Computed values

## monoclinic HfO2 in P21/c, In on Hf's site next to Lu on Hf's site
r2SCAN meta-GGA results
binding energy (positive = bound) for (In(Hf)–Lu(Hf))[2−] formed from In(Hf)[1−] + Lu(Hf)[1−]: -0.16 eV